DFT results

thallium fluoride [Pbcm, no. 57], (001)-oriented surface, TlF-terminated, with TlF beneath | r2SCAN+rVV10 | tensile surface stress τ averaged over in-plane directions: 0.3 N/m
Cu3AsSe2S2 [C2, no. 5], (101)-oriented surface, Cu3AsSe2S2-terminated, with Cu3AsSe2S2 beneath | DFT-r2SCAN | E_surf: 0.30 J m⁻²
Nb3Te4 [P63/m, no. 176], dilute La impurity | r2SCAN+rVV10 (remark: it replaces Nb; with a chemical potential of -0.65 eV for the replaced atom) | solution energy relative to the elemental solute: -1.34 eV
Heusler GaNbNi2 [Fm-3m, no. 225], (111)-oriented surface, terminated by half a plane of Ga, with Ni beneath | DFT-r2SCAN | outward shift δz of outer Ga atoms with respect to mid-slab: -0.27 Å